Calculated properties

Ga$_2$ZnSc$_3$ (space group P4/mmm) by HSE06 → B$_0$ 82 GPa
Sn2Bi2S5 (space group Cm) by PBEsol → B$_0$ 40 GPa
Mg3Y3ZnSi2 (space group P-62m) by PBEsol → B$_0$ 72 GPa
Mg$_4$S$_5$O$_3$ (space group R3) by MACE-MPA-0+D3(BJ) (machine-learned potential) → B$_0$ 77 GPa
ordered BiPTe$_2$I$_{0.5}$Br$_{1.5}$ (space group Cm) by HSE06+D3(BJ) → B$_0$ 25 GPa
VTa$_2$ (space group I4/mmm) by PBEsol → B$_0$ 203 GPa
Br$_4$ICl$_3$ (space group Imm2) by LDA → B$_0$ 16 GPa
PdRh$_2$Ti (space group P4/mmm) by PET-OMAD-S (machine-learned potential) → B$_0$ 228 GPa